Formula & Case & Functional & Remark & Adsorption energy of the intact molecule, negative when bound [eV] \\
\hline
clean W(110) surface & tetrakis(dimethylamido)hafnium adsorbed on a full inhibitor layer of trimethylamine (bound by NMe3 → C3H8N* + ½ H2; 3.4 per nm²), 1.48 nm² cell & optB88-vdW//r2SCAN+rVV10 & not checked against measurements & -0.86 \\